We ran HSE06 on r2SCAN+rVV10 geometries on Y-doped layered hexagonal Al0.67Sc0.33N (16.7% of cation sites, layers held flat) (wz (0001) in-plane lattice, ε∥ = 0%, 1 SQS, Al24Sc16Y8N48) (remark: not checked against measurements) and found that its total energy relative to the wurtzite-structure film is 172.3 meV per formula unit.

We ran LC-ωPBE-D3(BJ)/SMD//B3LYP-D4 on the aqueous cleavage of the Mo-O bond of MoO2(OH)-OMoO2OH (a cluster model of MoO3) by HCl (3 further explicit waters, etchant at 1 mol/L, its parts already together, a path on which the metal first binds the new group) (remark: this method missed its lab check; the metal has fewer neighbors than in many solids, so may react far more easily than its film; the metal may hold too few waters; ωB97M-V's barriers on metals are below measured ones; forms with a further bridge, which can be much lower, were left out) and found that its activation free energy at 25 °C (largest rise from the reactants or any earlier minimum) is 44.0 kJ/mol and its log10 of the reaction rate per bond in 1/s from the Eyring equation at 25 °C with the preassociated etchant complex at 1 M is 5.1.

We ran rev-vdW-DF2 on the band of the symmetric C-H stretch of CH2 bonded to two C (one mode per cell) at the reacting site after the step Ru(chd)(CO)3 → Ru(chd)(CO)2* + CO (chd = 1,3-cyclohexadiene) on (101)-oriented alpha-cristobalite SiO2 with 4.9 Q3 Si-OH surface sites per nm² (cell area 1.6 nm²) (remark: not checked against measurements; the product may have lower forms) and found that its absolute IR intensity A per cell (E-field perpendicular to the surface) is 33 km/mol.

We ran r2SCAN on a Tc-for-Ga substitution in gallium mononitride (charge 0) and found that its mean QTAIM charge q(N) of 3 atoms 2.0 Å from the centre of the defect is -1.50 e, its Bader atomic charge at a single N site (distance to defect centre: 2.1 Å) is -1.52 e, its Bader atomic charge at a single N site (distance to defect centre: 3.1 Å) is -1.61 e, its mean QTAIM charge q(Ga) of 3 atoms 3.1 Å from the centre of the defect is 1.61 e, its mean QTAIM charge q(Ga) of 6 atoms 3.2 Å from the centre of the defect is 1.60 e and its mean QTAIM charge q(Ga) of 3 atoms 3.3 Å from the centre of the defect is 1.61 e.

We ran r2SCAN on an O atom (bonded to 3 Ga; 3.09 Å from the defect) at interstitial H (charge +1; as a hydroxyl; nearest metals Ga at 2.4 Å, Ga at 2.5 Å, Ga at 2.9 Å, Ga at 3.1 Å and Zn at 3.3 Å) in amorphous gallium zinc oxide with an atomic Ga:Zn ratio of 5:1 (remark: such values missed their lab check; a learned potential made the glass) and found that its ¹⁷O NMR quadrupolar coupling parameter C_Q is 6.22 MHz and its ηQ is 0.20.

When the gas-phase dissociative electron attachment e⁻ + Ni(dmae)2 → Ni(dmae) + dmae⁻ (dmae: 2-dimethylaminoethoxo) is calculated with r2SCAN-D4//ωB97X-D3(BJ) (remark: not checked against measurements), the thermodynamic energy threshold E_thr at 0 K is 2.95 eV.

We ran r2SCAN with half a core hole on an O atom (neighbours Zn at 1.92 Å (which has 4 O), In at 2.06 Å (5 O), In at 2.18 Å (5 O), In at 2.59 Å (4 O); 3.6 Å from the defect) at an O vacancy (charge 0; the missing O was bonded to 2 In, 1 Ga and 1 Zn; nearest metals In at 1.7 Å, In at 1.9 Å, Zn at 2.6 Å, Ga at 3.2 Å and Ga at 3.3 Å) in a-In–Ga–Zn–O with cation ratio In:Ga:Zn = 5:1:3 (broadening of 1 eV, energy axis shifted so the ZnO peak matches experiment) (remark: such values missed their lab check; a learned potential made the glass) and found that its oxygen K-edge XAS onset (0.25 Mb cross-section threshold) is 530.50 eV, its absorption-weighted mean photon energy ⟨E⟩ at the O K edge from 528 to 548 eV is 538.55 eV, its photon energy of the 1st of 4 absorption maxima at the oxygen K edge is 533.9 eV, its E_peak (O K-edge XAS, 2nd of 4 peaks) is 538.0 eV, its E_peak (O K-edge absorption, peak 3 of 4) is 540.3 eV and its oxygen K-edge absorption peak energy (4th of 4 peaks) is 545.5 eV.

We ran RPBE//rev-vdW-DF2 on the reaction N2* → 2 N* on Al/Cu-terminated η2-CuAl(001) (axes b < c < a) (remark: not checked against measurements) and found that its reaction energy relative to isolated adsorbed species, without coadsorbate interactions is -0.18 eV.

We ran TASK on Ga_As near the Al2O3/cation-terminated In0.5Ga0.5As(001) interface (at a depth of 4.7 Å in In0.5Ga0.5As from interface 2 with Al2O3, bottom In0.5Ga0.5As(001) face with cation termination, site with bonds to 2 Ga and 2 In) (remark: one site in one model; not converged with the cell's size; the same calculation in HSE06 missed its lab check) and found that its Fermi level position above the In0.5Ga0.5As VBM where the stable charge state changes between 0 and -1 is 0.22 eV.

We ran r2SCAN+rVV10//rev-vdW-DF2 on the reaction Ni(tmeda)Cl* + Al(CH3)2Cl2* → Ni(tmeda)(CH3)Cl* + Al(CH3)Cl2* on Al-terminated Ni2Al3(10-11) (tmeda: tetramethylethylenediamine) (remark: the same calculation in rev-vdW-DF2 missed its lab check; the barrier may be far too high, as the path may not begin at the reactant's lowest pose; further bonds break past the saddle) and found that its transition-state energy relative to the separately adsorbed reactants is 1.74 eV.

When an antiparallel bilayer of Bi2SeTe2 sliding from AbCaB CbAcB to AbCaB AcBaC stacking (site order: bottom to top, uppercase = anion) is calculated with optB86b-vdW (remark: not checked against measurements; sensitive to the choice of valence shells), the γDW (shear, Frenkel-Kontorova) is 0.874 eV/nm, the EDW (tensile wall, FK model) is 1.430 eV/nm and the FK-model width of a tensile domain boundary is 5.46 nm.

When a Si atom (bonded to 3 Si at 2.36 to 2.39 Å and 1 Ge at 2.48 Å; 3.7 Å from the defect's centre; 7.4 Å into the Si0.75Ge0.25 from the Si0.75Ge0.25/SiO2 interface at the channel's upper face) at a Si vacancy (charge -1; spin moment 1 μB; 7.3 Å into the Si0.75Ge0.25 from the Si0.75Ge0.25/SiO2 interface at the channel's upper face) in a stack of HfO2/SiO2 on Si0.75Ge0.25(001) strained to Si is calculated with r2SCAN ΔSCF on HSE06 geometries (remark: atoms' shifts narrowly missed their lab check; one small model of the interface; the alloy is an ordered stand-in; the mean of any spin-split line; the frozen core made Si's shifts 12% too large in test molecules), the Si 2p binding energy minus its average over interior sites of the Si0.75Ge0.25 without the defect is -0.40 eV.